Calculated properties

gaseous NiF(dmamp), name: (1-dimethylamino-2-methyl-2-propoxo)fluoronickel by G0W0@ωB97X-D3(BJ)//ωB97X-D3(BJ) (remark: not checked against measurements) => BE of occupied level 31 (levels counted from the highest, degeneracies grouped) 15.3 eV, BE of occupied level 32 (levels counted from the highest, degeneracies grouped) 15.4 eV, BE of occupied level 33 (levels counted from the highest, degeneracies grouped) 15.5 eV, BE of occupied level 34 (levels counted from the highest, degeneracies grouped) 15.5 eV, BE of occupied level 35 (levels counted from the highest, degeneracies grouped) 16.8 eV, BE of occupied level 36 (levels counted from the highest, degeneracies grouped) 16.9 eV